{"compound": "ZnPd3", "space_group": "P6_3/mmc, no. 194", "method": "PBEsol", "density of states within about 0.4 eV of the Fermi energy [states/eV per atom]": 0.882}
{"compound": "AuSF", "space_group": "C2/m, no. 12", "method": "rVV10", "density of states within about 0.4 eV of the Fermi energy [states/eV per atom]": 0.575}
{"compound": "Zr2Si", "space_group": "I4/mcm, no. 140", "method": "MN15-L", "density of states within about 0.4 eV of the Fermi energy [states/eV per atom]": 0.561}
{"compound": "Sc2CoNiZn2", "space_group": "Pmma, no. 51", "system": "1/1 SL", "method": "PBEsol", "density of states within about 0.4 eV of the Fermi energy [states/eV per atom]": 0.850}
{"compound": "IrRh2Al3", "space_group": "P4/mmm, no. 123", "method": "r2SCAN+SOC", "density of states within about 0.4 eV of the Fermi energy [states/eV per atom]": 0.292}
{"compound": "V6GaNi", "space_group": "Pm-3", "system": "1 + 1 superlattice", "method": "PBEsol", "density of states within about 0.4 eV of the Fermi energy [states/eV per atom]": 1.336, "spin polarization near the Fermi level [%]": 4.11, "maximum local spin moment [Bohr magnetons]": 0.173}
{"compound": "Ag5Pd5Sn2", "space_group": "Pmmm", "system": "1 + 1 superlattice", "method": "r2SCAN", "density of states within about 0.4 eV of the Fermi energy [states/eV per atom]": 0.305}
{"compound": "MoCrNi", "space_group": "Imma, no. 74", "method": "AM05", "density of states within about 0.4 eV of the Fermi energy [states/eV per atom]": 1.161}
{"compound": "Ir3Ge2", "space_group": "P-3m1, no. 164", "method": "HSE06", "density of states within about 0.4 eV of the Fermi energy [states/eV per atom]": 0.186}
{"compound": "V5Cu", "space_group": "P4/mmm, no. 123", "method": "vdW-DF2", "density of states within about 0.4 eV of the Fermi energy [states/eV per atom]": 1.303}
{"compound": "Ta3Al", "space_group": "Cmcm, no. 63", "method": "rSCAN", "density of states within about 0.4 eV of the Fermi energy [states/eV per atom]": 0.534}
{"compound": "Hf2Zr2CuZnGa2", "space_group": "R-3m", "system": "2 + 2 superlattice", "method": "optB88-vdW", "density of states within about 0.4 eV of the Fermi energy [states/eV per atom]": 0.678}